compound & symmetry & theory & energy of formation [eV per atom] \\
\hline
ZrAcLiO$_{4}$ & P4/nmm & r2SCAN & -3.4 \\
VNaSi$_{2}$O$_{6}$ pyroxene & - & r2SCAN+rVV10 & -2.9 \\
K3BiO4 & P-1 & r2SCAN & -1.4 \\
Mn$_{2}$LuSiC & Cmcm & r2SCAN & -0.5 \\
defect chalcopyrite Ga$_{2}$HgTe$_{4}$ & I$\bar{4}$ & HSE06+D3 & -0.4 \\
Fe$_{3}$MnB & Amm2 & r2SCAN & -0.1 \\
Zn$_{2}$CaF$_{6}$ & P4$_{2}$/mnm & r2SCAN & -3.1 \\
RhPt$_{2}$Ge & Fmmm & r2SCAN & -0.3 \\